With LAK + Landauer transport, we obtain for the N-doped Σ3 (110) twist grain boundary of bcc W (interstitial solute, N/A = 1.17 nm⁻²) (remark: the same calculation in r2SCAN missed its lab check on pure metals' clean boundaries; the functionals differ widely on the added resistance; may not be converged) a solute-induced increase in specific grain boundary resistance of -0.43 fΩ m², an area-normalized resistance of 1.64 fΩ m², a mean electron reflection probability of 53.4 % and an areal Landauer conductance of 0.3255 ×10¹⁵ S/m².